Task: estimate the HISS result for a H interstitial defect (H_i) in theta-alumina (net spin 0 μB at charge +1 and 1 μB at charge 0) (remark: one charge is never the lowest (negative U); this method missed its lab check).
Answer: (+/0) thermodynamic transition level above the valence band edge 6.21 eV and donor ionization energy (+/0) 1.63 eV